First-principles data

At the r2SCAN+rVV10 level, the reaction SiHCl2* → SiHCl* + Cl* (decomposition of an adsorbed fragment; the group's Cl moves to a surface Ge atom that is bonded to its site, and its Si atom bonds to a surface Ge atom that is bonded to its site) at neighbouring atoms of two dimers in one row (Ge-SiHCl2 and Ge-H) on otherwise clean Ge(001)-2×1 (2.56 nm² cell) (remark: a state with two lone dangling bonds may have a lower, spin-polarized form; the reference surface relaxed to a lower form) shows a d_Cl-Ge (new bond, final state) of 2.22 Å and a d_Si-Ge (new bond, final state) of 2.40 Å.